Calculated properties

compound, space group, method, E_f [eV atom⁻¹]
orthorhombic HfTi₂C (hafnium titanium carbide), Cmmm, BEEF-vdW, -0.45